Task: estimate the r2SCAN result for CaPt₂GeSi (#129).
Answer: reflectance (450 nm) 46 %, reflectance (550 nm) 60 %, reflectance (633 nm) 60 % and reflectance (650 nm) 62 %

Q: What does r2SCAN give for intermetallic La₂AuGa₇ (#115)?
A: The reflectance (450 nm) is 61 %, the reflectance (550 nm) is 62 %, the reflectance (633 nm) is 62 % and the reflectance (650 nm) is 62 %.

Q: What does r2SCAN give for KLi4Cu3F12 (Im-3)?
A: The reflectance (450 nm) is 7 %, the reflectance (550 nm) is 10 %, the reflectance (633 nm) is 8 % and the reflectance (650 nm) is 8 %.

Q: What does r2SCAN give for intermetallic La₂CuAg₃ (#69)?
A: The reflectance (450 nm) is 46 %, the reflectance (550 nm) is 57 %, the reflectance (633 nm) is 69 % and the reflectance (650 nm) is 72 %.

Q: What does r2SCAN give for Ba₂Au₃Sn₄Sb (barium gold tin antimonide) (#115)?
A: The reflectance (450 nm) is 55 %, the reflectance (550 nm) is 56 %, the reflectance (633 nm) is 59 % and the reflectance (650 nm) is 59 %.

Task: estimate the r2SCAN result for YNbSi (P4/nmm).
Answer: reflectance (450 nm) 55 %, reflectance (550 nm) 50 %, reflectance (633 nm) 48 % and reflectance (650 nm) 49 %

Task: estimate the r2SCAN result for intermetallic Ti₂MoIr (#225).
Answer: reflectance (450 nm) 57 %, reflectance (550 nm) 59 %, reflectance (633 nm) 62 % and reflectance (650 nm) 60 %

Task: estimate the r2SCAN result for Fe₂Ge (iron germanide) (#139).
Answer: reflectance (450 nm) 51 %, reflectance (550 nm) 52 %, reflectance (633 nm) 55 % and reflectance (650 nm) 56 %

Task: estimate the r2SCAN result for ZrNb₃In₂C₂ (zirconium niobium indium carbide) (#156).
Answer: reflectance (450 nm) 50 %, reflectance (550 nm) 49 %, reflectance (633 nm) 49 % and reflectance (650 nm) 49 %

Q: What does r2SCAN give for MnPd4In3 (P4/mmm)?
A: The reflectance (450 nm) is 46 %, the reflectance (550 nm) is 42 %, the reflectance (633 nm) is 47 % and the reflectance (650 nm) is 51 %.

Q: What does r2SCAN give for RhNb3S6 (P6322)?
A: The reflectance (450 nm) is 37 %, the reflectance (550 nm) is 37 %, the reflectance (633 nm) is 35 % and the reflectance (650 nm) is 36 %.

Q: What does r2SCAN give for intermetallic Ca₅Zn₂Sn₅ (#71)?
A: The reflectance (450 nm) is 56 %, the reflectance (550 nm) is 53 %, the reflectance (633 nm) is 53 % and the reflectance (650 nm) is 53 %.

Q: What does r2SCAN give for intermetallic LaMg₃Ru (#11)?
A: The reflectance (450 nm) is 56 %, the reflectance (550 nm) is 56 %, the reflectance (633 nm) is 58 % and the reflectance (650 nm) is 59 %.

Q: What does r2SCAN give for MgRuP (magnesium ruthenium phosphide) (#129)?
A: The reflectance (450 nm) is 39 %, the reflectance (550 nm) is 42 %, the reflectance (633 nm) is 44 % and the reflectance (650 nm) is 44 %.

Q: What does r2SCAN give for Sc6Si2SeS3 (C2/m)?
A: The reflectance (450 nm) is 35 %, the reflectance (550 nm) is 40 %, the reflectance (633 nm) is 41 % and the reflectance (650 nm) is 41 %.

Q: What does r2SCAN give for Au₃Ge (gold germanide) (#25)?
A: The reflectance (450 nm) is 60 %, the reflectance (550 nm) is 69 %, the reflectance (633 nm) is 72 % and the reflectance (650 nm) is 72 %.